Simulation summary

r2SCAN on HSE06 geometries run on zinc blende InP (space group F-43m, no. 216), (v_P + Sn_In) complex, charge +1, spin 1/2, about Cs symmetry, nucleus: In with 4 P at 2.55 to 2.57 Å, 7.22 Å from the atom with the most spin (remark: this charge is never the stable one; rough, as it's sensitive to the k-mesh; the isotropic part lacks core polarization; in a test radical the isotropic part was over 25% off the all-electron value) finished: isotropic part of the ¹¹⁵In hyperfine interaction = 55.5 MHz, anisotropic ¹¹⁵In hyperfine interaction constant b (A∥ = a + 2b) = 2.68 MHz
DD-PBE0 on HSE06 geometries run on bixbyite In2O3 (space group Ia-3), Be on In's site, charge +1, spin 1, on the In site with 6 O at a mean 2.19 Å, about C1 symmetry, nucleus: In with 6 O at 2.11 to 2.20 Å, 2.17 Å from the atom with the most spin (remark: a lower, rearranged state exists; the isotropic part lacks core polarization) finished: isotropic part of the ¹¹⁵In hyperfine interaction = -59.6 MHz, anisotropic ¹¹⁵In hyperfine interaction constant b (A∥ = a + 2b) = -1.78 MHz
PBEsol on HSE06 geometries run on InGaZnO4 (space group P2/m, no. 10), Re_Ga, Ga and Zn ordered in rows, charge +2, spin 1, about Cs symmetry, nucleus: In with 6 O at 2.15 to 2.31 Å, 3.69 Å from the atom with the most spin (remark: the isotropic part lacks core polarization) finished: isotropic part of the ¹¹⁵In hyperfine interaction = 49.3 MHz, anisotropic ¹¹⁵In hyperfine interaction constant b (A∥ = a + 2b) = 2.39 MHz